According to LDA, polar orthorhombic (Pca21) HfO2 with Sc on 6.25% of the cation sites and compensating vacancies on 1.56% of the O sites ((111) film at +1% biaxial strain, one quasi-random Hf30Sc2O63 cell, lowest unconstrained path found for polarization reversal in 32 formula units) (remark: not checked against measurements) has a switching barrier E_b of 37.5 meV per formula unit. According to PBEsol, wurtzite-structure AlN with 4.17% of its cation sites occupied by Nd (zero pressure, single Al46Nd2N48 SQS realization, lowest switching path found with all atoms free to move independently, 48 f.u.) (remark: not checked against measurements) has a switching barrier E_b of 80.8 meV per formula unit. According to r2SCAN+rVV10, wurtzite AlN with Be on 8.33% of the cation sites and Ti on 8.33% of the cation sites (stress-free, one quasi-random Al40Be4Ti4N48 cell, lowest unconstrained path found for polarization reversal in 48 formula units) (remark: not checked against measurements) has a switching barrier E_b of 75.2 meV per formula unit. At the HSE06 on r2SCAN+rVV10 geometries level, Pca2₁ HfO2 with 6.25% Gd on cation sites, compensated by vacancies on 1.56% of O sites ((001) epitaxial film, biaxial strain of -1%, alloy modelled by one Hf30Gd2O63 SQS, spatially uniform switching where the spacer layers turn polar and the polar layers turn into spacers) (remark: not checked against measurements) shows a switching barrier E_b of 63.7 meV per formula unit. According to r2SCAN, the polar Pca2₁ phase of ZrO2 with 12.5 cat.% Ce ((001) layer under equibiaxial strain of 0%, one Zr28Ce4O64 special quasi-random cell, domain-wall-free switching through Pbcm with oxygen displaced across the cation layers) (remark: not checked against measurements) has a switching barrier E_b of 145.2 meV per formula unit, an energy difference between the reversed and initial states at fixed dopant positions of -0.2 meV per formula unit and a spontaneous polarisation along c, taken as half the switched charge of 72.2 μC/cm2. According to PBEsol, wurtzite-type GaN with lithium substituted on 8.33% and phosphorus on 8.33% of the cation sites (zero pressure, single Ga40Li4P4N48 SQS realization, lowest switching path found with all atoms free to move independently, 48 f.u.) (remark: not checked against measurements) has a switching barrier E_b of 73.7 meV per formula unit. At the LDA level, wurtzite ZnO with Na on 4.17% of the cation sites and compensating vacancies on 2.08% of the O sites (stress-free, one quasi-random Zn46Na2O47 cell, lowest unconstrained path found for polarization reversal in 48 formula units) (remark: not checked against measurements) shows a switching barrier E_b of 55.5 meV per formula unit. According to r2SCAN+rVV10, ZrO2:(Ga,V) in the polar Pca2₁ phase, on 3.12% and 3.12% of cation sites respectively (stress-free cell, one SQS of composition Zr30GaVO64, uniform +P to -P reversal, polar ↔ spacer layers) (remark: not checked against measurements) has a switching barrier E_b of 18.1 meV per formula unit, an energy difference between the reversed and initial states at fixed dopant positions of -1.0 meV per formula unit and a spontaneous polarisation along c, taken as half the switched charge of 45.9 μC/cm2. According to HSE06 on r2SCAN+rVV10 geometries, polar orthorhombic (Pca21) ZrO2 with La on 6.25% of the cation sites and compensating vacancies on 1.56% of the O sites ((111) film at -1% biaxial strain, one quasi-random Zr30La2O63 cell, uniform polarization reversal with the polar and spacer layers swapping roles) (remark: not checked against measurements) has a switching barrier E_b of 36.2 meV per formula unit. According to PBEsol, HfO2:(Al,Ta) in the polar Pca2₁ phase, on 6.25% and 6.25% of cation sites respectively ((001) layer under equibiaxial strain of -2%, one Hf28Al2Ta2O64 special quasi-random cell, domain-wall-free switching through Pbcm with oxygen displaced across the cation layers) (remark: not checked against measurements) has a switching barrier E_b of 140.9 meV per formula unit, an energy difference between the reversed and initial states at fixed dopant positions of 1.0 meV per formula unit and a spontaneous polarisation along c, taken as half the switched charge of 71.1 μC/cm2. At the PBEsol level, polar orthorhombic (space group No. 29) HfO2 co-substituted with Y (12.5% of cation sites) and Ti (6.25% of cation sites) plus compensating O-site vacancies (3.12% of O sites) (fully relaxed, one Hf26Y4Ti2O62 SQS, uniform shift-across (SA) switching path through Pbcm, O passing through the cation planes) (remark: not checked against measurements; the polar phase is strongly distorted) shows a switching barrier E_b of 150.7 meV per formula unit, an energy difference between the reversed and initial states at fixed dopant positions of 33.6 meV per formula unit and a spontaneous polarisation along c, taken as half the switched charge of 70.5 μC/cm2. At the r2SCAN level, wurtzite-type GaN with magnesium substituted on 8.33% and hafnium on 8.33% of the cation sites ((0001) film, biaxial strain ε = +2%, one Ga40Mg4Hf4N48 quasirandom cell, lowest-lying unconstrained +P to −P path found, 48 f.u.) (remark: not checked against measurements) shows a switching barrier E_b of 89.0 meV per formula unit. At the r2SCAN+rVV10 level, polar orthorhombic (Pca21) ZrO2 with Si on 3.12% of the cation sites and Ce on 3.12% of the cation sites (stress-free, one quasi-random Zr30SiCeO64 cell, uniform polarization reversal with oxygen crossing the cation planes, through Pbcm) (remark: not checked against measurements) shows a switching barrier E_b of 138.0 meV per formula unit, an energy difference between the reversed and initial states at fixed dopant positions of 0.5 meV per formula unit and a spontaneous polarisation along c, taken as half the switched charge of 73.6 μC/cm2. At the PBEsol level, Pca2₁ HfO2 with 6.25% Er on cation sites, compensated by vacancies on 1.56% of O sites ((111) layer under equibiaxial strain of -2%, one Hf30Er2O63 special quasi-random cell, domain-wall-free switching through Pbcm with oxygen displaced across the cation layers) (remark: not checked against measurements) shows a switching barrier E_b of 153.0 meV per formula unit, an energy difference between the reversed and initial states at fixed dopant positions of 8.5 meV per formula unit and a spontaneous polarisation along c, taken as half the switched charge of 66.1 μC/cm2. At the r2SCAN level, polar orthorhombic (Pca21) ZrO2 with Be on 3.12% of the cation sites and compensating vacancies on 1.56% of the O sites ((111) film at -2% biaxial strain, one quasi-random Zr31BeO63 cell, lowest unconstrained path found for polarization reversal in 32 formula units) (remark: not checked against measurements; the path passes a structure below both polar states) shows a switching barrier E_b of 17.3 meV per formula unit. According to r2SCAN+rVV10, Pca2₁ HfO2 with 6.25% In on cation sites, compensated by vacancies on 1.56% of O sites ((111) film, biaxial strain ε = 0%, one Hf30In2O63 quasirandom cell, lowest-lying unconstrained +P to −P path found, 32 f.u.) (remark: not checked against measurements) has a switching barrier E_b of 56.7 meV per formula unit.